At the vdW-DF2 level, rock-salt LiBr [Fm-3m, #225] shows an elastic constant C33 of 38.3 GPa, an elastic constant C44 of 19.8 GPa and an elastic constant C66 of 19.8 GPa. When it is measured, the C44 is 19.1 GPa (rock salt, single crystal).